DFT results

r2SCAN+rVV10//rev-vdW-DF2 gives the reaction CH3CH* → CH3* + CH* on Ru(0001) (remark: not checked against measurements) a reaction energy with each species adsorbed separately of -0.62 eV. RPBE//r2SCAN+rVV10 gives the etch step *MoCl4 + *Cl → MoCl5(g) (the Mo is an adatom, and takes Cl from the terrace) on Mo(110) with a terrace Cl coverage of 3.6 nm⁻² (lateral cell area of 1.12 nm²) (remark: not checked against measurements; the open-shell product is less sure) a net reaction energy after product desorption of 4.70 eV.